Simulation summary

We ran DFT-HSE06 on a Ni_{Sc} center in ScAl7N8 (#8) (an ordered alloy) and found that its distance from the Ni atom to its nearest neighbour, N (charge -2) is 1.99 Å and its displacement of the Ni atom from the lattice site (charge -2) is 0.34 Å.